We ran DFT-PBEsol on CGaGeTa in P3m1 (at 1.5 GPa) (remark: doubtful: the result may have an error that comes from the set-up or the analysis) and found that its d_avg (Ta site to first-shell neighbours) is 2.544 Å.